{"formula": "RbEuS2", "sg": "R-3m", "case": "(11-20) face, 6.2 Å thick", "xc": "HISS", "net spin moment [μB/atom]": 1.50}
{"formula": "CsAgRuBr6", "sg": "P312", "xc": "PBEsol", "net spin moment [μB/atom]": 0.22}